[HfCl₃(H₂O)₄]⁺ in aqueous solution, pentagonal bipyramid, 2S+1 = 1 by B3LYP-D4/C-PCM with 12 explicit outer waters => average Hf–Cl bond length 2.517 angstrom, average Hf–OH₂ bond length 2.201 angstrom, number of solute–H···OH₂ hydrogen bonds to the outer waters 7, number of hydrogen bonds donated to the solute by outer-shell water molecules 3